Task: estimate the PET-MAD-S 1.6 (machine-learned potential) result for LiClF (I4/mmm).
Answer: volume per atom 14.9 Å³ per atom

Task: estimate the r2SCAN+rVV10+SOC result for Hf4ZnInN2 (P-6m2).
Answer: volume per atom 15.9 Å³ per atom

Task: estimate the GGA-PBEsol result for ordered Mg0.75Zn0.25Se (R-3m).
Answer: directionally averaged hole effective mass (harmonic mean) 0.565 m_0, Hill-averaged shear modulus GH 40.67 GPa, modulus of elasticity (Hill average) 101.9 GPa, elastic stiffness coefficient c11 123.1 GPa and elastic stiffness coefficient c12 43.46 GPa

Task: estimate the GGA-PBEsol result for Sn4SiGe5 (Cm).
Answer: N(E) within ~0.4 eV of EF 0.075 states/eV per atom, ω_max(Γ) of the simulation cell 361.2 cm⁻¹ and enthalpy of mixing ΔH_mix from the C2/m end members Sn2Si3 and Sn2Ge3 5.071 meV per atom